Simulation summary

| Compound | Space group | Case | Functional | Remark | Enthalpy of formation [eV per atom] | observed |
|---|---|---|---|---|---|---|
| Fe2NiZnP | P4/mmm | - | SOGGA | not the ground state | 0.21 | - |
| Sc3Tl | Pm-3m | - | r²SCAN | - | -0.26 | - |
| Li8Si | I4/mmm | - | MS-B86bl | doubtful: it includes the strain energy of another functional's geometry | -0.08 | - |
| CdI2-type nickel(IV) oxide | - | - | HSE | doubtful: it includes the strain energy of another functional's geometry | -0.66 | - |
| Cs3Na3P2 | P3m1 | - | GGA-PBEsol | - | -0.25 | - |
| HfSn4S4Se6 | P3m1 | - | r2SCAN+D3(BJ) | - | -0.73 | - |
| TaNbNi4 | P-3m1 | - | r2SCAN+rVV10 | doubtful: it includes the strain energy of another functional's geometry | -0.20 | - |
| Pb2Hf7O16 | R-3 | - | SCAN | doubtful: it includes the strain energy of another functional's geometry | -3.46 | - |
| Zn4Hg3Se3Te4 | R3m | - | PET-MAD-S 1.6 (machine-learned potential) | - | -0.45 | - |
| Mo2CrNbN4 | P-3m1 | - | MACE-MPA-0 (machine-learned potential) | - | -0.56 | - |
| SrAg2Ga3 | P6/mmm | - | AM05 | doubtful: it includes the strain energy of another functional's geometry | -0.30 | - |
| K3GaH2F4 | C2/m | - | r2SCAN+rVV10 | - | -2.16 | - |
| SrCd5P4 | P-3m1 | - | optB86b-vdW | doubtful: it includes the strain energy of another functional's geometry | -0.29 | - |
| NiIn4 | Im-3m | - | optB88-vdW | - | 0.05 | - |
| LaRh2P | Cmmm | - | GGA-PBEsol | - | -1.05 | - |
| Mo3Ru4Ti | I4/mmm | - | PET-OMat-S (machine-learned potential) | - | -0.02 | - |
| NpN (neptunium mononitride) | P6_3mc | - | GGA-PBEsol | - | -0.68 | NpN (Fm-3m): formation enthalpy -305 kJ/mol (298.15 K, assessed value, from vaporisation data near 2000 K, vapour pressure measurements) |
| XeBr2 (xenon(II) bromide) | I4/mmm | - | r2SCAN+D3(BJ) | - | -0.11 | - |
| Ca3Ni7SiGe | R-3m | R-3m site ordering, fraction of unlike pairs = 0% | PET-OMat-S (machine-learned potential) | - | -0.37 | - |
| Ta8W | I4/mmm | - | RPA@r2SCAN | - | 0.00 | - |
| ScPt2Cu | P4/mmm | - | GGA-PBEsol | - | -0.90 | - |
| Ti7Co | Pm-3 | - | HSE | doubtful: it includes the strain energy of another functional's geometry | 0.22 | - |
| C2N2O6S2 | C2/c | - | r2SCAN+D3(BJ) | - | -0.68 | - |
| PtPd5 | P-62m | - | RPA@r2SCAN | doubtful: it includes the strain energy of another functional's geometry | 0.01 | - |
| WPtS4 | P-3m1 | - | r2SCAN+rVV10 | - | -0.54 | - |
| HgIn4P4Te | R3m | - | HSE | doubtful: it includes the strain energy of another functional's geometry | -0.28 | - |
| Mg2NCl | P-6m2 | - | GGA-PBEsol | doubtful: it includes the strain energy of another functional's geometry | -0.38 | - |
| MoSn2SSe5 | P3m1 | - | SCAN | doubtful: it includes the strain energy of another functional's geometry | -0.31 | - |
| Nb4CrOsB4 | P4/m | - | RPA@PBEsol | doubtful: it includes the strain energy of another functional's geometry | -0.67 | - |
| Cu5PO4Te | P4/nmm | - | MACE-MPA-0 (machine-learned potential) | - | -0.88 | - |
| Y3ScGeBiTe2 | Pm | - | optB88-vdW | - | -1.22 | - |
| CaLaGdCu6 | P6_3/mmc | - | r²SCAN | - | -0.15 | - |